Simulation summary

GGA-PBEsol run on amorphous SiO2 with 4.1 OH per nm², band of the bend of SiH bonded to Cl and two O (2 modes per cell) at the reacting site after the step O-SiHCl2* + H2O → O-SiHCl(OH)* + HCl (earlier: SiHCl3 binds at O-H and loses Cl as HCl), 1.5 nm² cell (remark: not checked against measurements; one small patch, and a learned potential made the glass; the product may have lower forms; rough, from few k-points) finished: in-plane infrared intensity Ix + Iy per cell = 250 km/mol
GGA-PBEsol run on bare buckled-dimer Si(100)-p(2×2) surface, band of the rock of CH3 bonded to Si (mixed with the antisymmetric Si-C stretch of CH3 bonded to Si; the 3rd highest in wavenumber of 3 such; 2 modes per cell) at the reacting site after the step SiMe3(NMe2) → SiMe3* + NMe2*, in-plane cell area of 1.2 nm² (remark: not checked against measurements; the product may have lower forms; rough, from few k-points) finished: in-plane infrared intensity Ix + Iy per cell = 17 km/mol
r2SCAN+rVV10 run on H-covered Ge(001)-2×1, with its top layer of Si, band of the rock of SiH2 bonded to two Ge (2 modes per cell) at the reacting site before the step H* + H* → H2(g) (with both atoms from the first of two neighbouring top atoms that aren't dimerised (SiH-H and SiH-H); each site atom also has an outer H), in-plane cell area of 2.6 nm² (remark: not checked against measurements; this method's intensities are noisy on Si and Ge, and weak ones by twofold or more) finished: IIR per cell (E ⊥ surface) = 0.2 km/mol
rev-vdW-DF2 run on β-Si3N4(0001) with 6.0 NH2 and 6.0 NH per nm², band of the rock of CH3 bonded to N (the highest in wavenumber of 3 such; 3 modes per cell) at the reacting site after the step N-H* + Hf(NMe2)4 → N-Hf(NMe2)3* + HNMe2, 1.5 nm² cell (remark: not checked against measurements; the product may have lower forms) finished: IIR per cell (E ⊥ surface) = 14 km/mol
GGA-PBEsol run on hydroxylated m-HfO₂(1̄11) (2.3 terminal OH and 2.3 μ-OH per nm²), band of the bend of OH bonded to two Hf (the higher in wavenumber of 2 such; 2 modes per cell) at the reacting site before the step O-H* + HfCl4 → O-HfCl3* + HCl, in-plane cell area of 1.3 nm² (remark: not checked against measurements; rough, from few k-points) finished: in-plane infrared intensity Ix + Iy per cell = 200 km/mol
rev-vdW-DF2 run on Si0.5Ge0.5(100), with OH on each dimer's Si and H on its Ge, on alternate sides of the row, band of the O-H stretch of OH bonded to Si (4 modes per cell), in-plane cell area of 1.2 nm² (remark: not checked against measurements; one random arrangement of the alloy) finished: IIR per cell (E ⊥ surface) = 55 km/mol
GGA-PBEsol run on TiN(111), with a full layer of O in the places of the next N, band of the antisymmetric Ti-O stretch of O bonded to three Ti (22 modes per cell), in-plane cell area of 0.9 nm² (remark: not checked against measurements; an idealized termination; less sure, as it couples to atoms that were held) finished: IIR per cell (E ⊥ surface) = 0.0 km/mol
GGA-PBEsol run on hydroxylated α-Al2O3(0001), with 15.3 bridging OH per nm², band of the bend of OH bonded to two Al (the highest in wavenumber of 3 such; one mode per cell) at the reacting site after the step O-H* + SiMe3Cl → O-SiMe3* + HCl, 1.4 nm² cell (remark: not checked against measurements; the product may have lower forms; rough, from few k-points) finished: in-plane infrared intensity Ix + Iy per cell = 390 km/mol